Calculated properties

| Formula | Case | Functional | Remark | Log10 of the prefactor of the reaction from the adsorbed state in s⁻¹ (250 °C) | Log10 of the rate constant of the reaction from the adsorbed state in s⁻¹ (250 °C) |
|---|---|---|---|---|---|
| amorphous SiO2 with 4.1 OH per nm² | reaction O-H* + Ru(chd)(CO)3 → O-Ru(CO)3(chd·H)* (Ru(chd)(CO)3 = tricarbonyl(1,3-cyclohexadiene)ruthenium) at a full inhibitor layer of (dimethylamino)trimethylsilane (bound by SiMe3(NMe2) + H* → SiC3H9* + C2H7N; 2.8 per nm²), less one molecule per cell,, 1.45 nm² cell, gas at 10 Pa | transition-state theory on r2SCAN+rVV10 | not checked against measurements; one patch of a glass that a learned potential made; the slab has a lower form; with estimated vibrations | 12.5 | -4.7 |
| bare W(110) slab | reaction Hf(NEtMe)4 → Hf(NEtMe)3* + NEtMe* (Hf(NEtMe)4 = tetrakis(ethylmethylamido)hafnium) at a full inhibitor layer of butylphosphonic acid (bound by BuPO3H2 → PC4H10O3* + ½ H2; 5.4 per nm²), less one molecule per cell,, at a gas pressure of 10 Pa, in a 1.48 nm² simulation cell | transition-state theory on r2SCAN+rVV10 | not checked against measurements; a surface atom is drawn up, over an unknown barrier; from a constrained structure, not a true saddle; its electronic state is in doubt; the inhibitors move aside, over an unknown barrier; the reference layer relaxed to a lower form; with estimated vibrations | 9.6 | -104.3 |